DFT results

Within r²SCAN, O at the Σ11 (113)[1-10] symmetric tilt grain boundary in fcc Al (one solute atom per 0.93 nm²) (remark: not checked against measurements) is found to have a free-surface segregation energy, ΔE_seg^FS, relative to interstitial solute in bulk Al, for the lowest-energy site on either fracture surface (negative = segregation favored) of -0.56 eV.